Crystal & Symmetry & Case & Method & Remark & Result \\
\hline
α-Al$_{2}$O$_{3}$ & - & defect pair of C at the O position and La at the Al position, energetically preferred configuration in each charge state & r2SCAN meta-GGA & not checked against measurements & trace of the relaxation volume tensor for q = -1, E$_{F}$ at the VBM 25.0 Å^3; relaxation volume (charge state -1, electron reservoir at the CBM) 17.0 Å^3 \\
4H-SiC & P6$_{3}$mc & defect pair of P at the Si position and the Si vacancy, energetically preferred configuration in each charge state & HSE06 hybrid DFT & not checked against measurements & trace of the relaxation volume tensor for q = -2, E$_{F}$ at the VBM 1.6 Å^3; relaxation volume (charge state -2, electron reservoir at the CBM) 0.8 Å^3; rate of change of the formation energy with equibiaxial tensile strain in (001), charge -2, Fermi level at the top of the valence band 36 meV/%; dE_f/dε for uniaxial stress ∥ [100] (ε > 0 in tension, q = -2, E$_{F}$ = E$_{VBM}$, min. over orientations) -9 meV/%; max ∂E$_{form}$/∂ε for [100] uniaxial stress, tension positive, maximum taken over orientations, charge state q = -2, ε$_{F}$ = VBM 29 meV/% \\
orthorhombic HfO$_{2}$ & Pca2$_{1}$ & defect pair of C at the O position and Sc at the Hf position, energetically preferred configuration in each charge state & DD-r2SCAN & not checked against measurements & trace of the relaxation volume tensor for q = +3, E$_{F}$ at the VBM 7.9 Å^3; relaxation volume (charge state +3, electron reservoir at the CBM) 13.3 Å^3; rate of change of the formation energy with equibiaxial tensile strain in (001), charge +3, Fermi level at the top of the valence band -160 meV/%; strain derivative of the defect formation energy under uniaxial tension along [100], charge state +3, Fermi level at the VBM -80 meV/% \\
wurtzite GaN & P63mc & Al on Ga's site next to interstitial N, in its lowest form at each charge & DD-r2SCAN & not checked against measurements & trace of the relaxation volume tensor for q = -1, E$_{F}$ at the VBM 9.2 Å^3; relaxation volume (charge state -1, electron reservoir at the CBM) 3.1 Å^3; rate of change of the formation energy with equibiaxial tensile strain in (001), charge -1, Fermi level at the top of the valence band -244 meV/%; dE_f/dε for uniaxial stress ∥ [100] (ε > 0 in tension, q = -1, E$_{F}$ = E$_{VBM}$, min. over orientations) -122 meV/%; max ∂E$_{form}$/∂ε for [100] uniaxial stress, tension positive, maximum taken over orientations, charge state q = -1, ε$_{F}$ = VBM -24 meV/% \\